According to vdW-DF-cx, the point defect Te_Se (site 6 of 6) in SnZrHfSe6 (P3m1) (site fraction 1/24) (remark: doubtful: it includes the strain energy of another functional's geometry) has a substitution energy E_sub of 0.83 eV.
At the r²SCAN level, a (010)-oriented NiPdGeSi surface (Pmc2_1) (11.9 Å thick) shows an electronic density of states near the Fermi level (within about 0.2 eV) of 0.432 states/eV per atom.
At the GGA-PBEsol level, Al8Cu2PtIr (P422) shows a compression modulus of 134 GPa.
In experiments on CdO (Fm-3m), the mean surface energy is 0.5 J/m² (rough surface enthalpy from heat of dissolution of powder, heat of solution calorimetry). According to r²SCAN, a (001)-oriented rock salt CdO surface (9.4 Å thick) has an E_surf of 0.77 J/m2.